[PBEsol on HSE06 geometries] wurtzite GaN (space group P63mc), Ca on Ga's site next to In on Ga's site, charge 0, spin 1/2, about C1 symmetry, nucleus: Ca with 4 N at 2.20 to 2.26 Å, part of the defect, 2.26 Å from the atom with the most spin: quadrupole coupling eQVzz/h of ⁴³Ca = -1.70 MHz, net spin on the atom (in its Voronoi cell) = 0.031 electrons
[DFT-PBEsol] Ge(100)-(2×1) with coadsorbed OH and H (one pair per dimer, all OH along one edge of the dimer row), band of the Hf-O stretch of OH bonded to Ge and Hf (mixed with the antisymmetric Hf-Cl stretch of Cl bonded to Hf; one mode per cell) at the reacting site after the step O-H* + HfCl4 → O-HfCl3* + HCl, supercell cross-section 1.3 nm² (remark: the product may have lower forms): harmonic wavenumber = 365 cm-1